the surface reaction SiHF2_ads → SiHF_ads + F_ads on C54-type TiSi2(131) terminated by both Si and Ti atoms (axis convention a < b < c) was studied in rev-vdW-DF2, where its TS Si···F distance (bond cleavage) equals 2.20 angstrom, its imaginary frequency of the transition state (magnitude, rigid slab) equals 176 cm⁻¹, its net QTAIM charge on the adsorbate in the transition state equals -0.74 e and its E_ZPE(TS) − E_ZPE(IS) equals -0.03 eV.